Calculated properties

Within HSE06-D3(BJ)//r2SCAN+rVV10, the reaction O-H* + Si2H6 → O-SiH2(SiH3)* + H2 (first ligand exchange) on a-SiO2 at a surface coverage of 4.1 OH/nm² (cell area 1.45 nm²) (remark: r2SCAN+rVV10 missed its lab check on barriers; one patch of a glass that a learned potential made) is found to have an energy barrier relative to the adsorbed reactants of 1.68 eV, a ΔE‡ relative to separated reactants of 1.01 eV, a transition-state energy relative to the adsorbed products of 2.09 eV and an overall barrier Eb (biggest climb from any state to a downstream state, up to and including desorption) of 1.68 eV.